Formula; Symmetry; Case; Method; Result
ScZr2PdCu2Al3; Amm2, no. 38; -; DFT-r2SCAN; mean density of states in a window of roughly ±0.4 eV centred on EF 0.600 states/eV per atom
(100)-oriented FeIr2Rh surface; I4/mmm, no. 139; 5.7 Å thick; DFT-HSE06; magnetization M 1.18 μB per atom